Simulation summary

Crystal, Space group, Case, Method, Remark, Result, experimental value
potassium tantalate, "Pm-3m, cubic", initial symmetry P4mm, DFT (r2SCAN), doubtful: the cell's symmetry or starting geometry may have kept it from a lower structure, calculated band gap 2.6 eV, band gap 3.5 eV (perovskite)
Hf2RuTiO8, Cmmm, -, MACE-MPA-0 (machine-learned potential), -, lowest optical phonon at the zone centre (negative if imaginary) 60.00 cm⁻¹, -
strontium metatantalate, "C2/m, monoclinic", under +1.2% shear between [100] and [010], DFT (PBEsol), without LO-TO splitting, top optical phonon 843 cm⁻¹, -
GaBr2I, "P-1, triclinic", P = 4 GPa, HSE06+D3, without LO-TO splitting, top optical phonon 325 cm⁻¹, -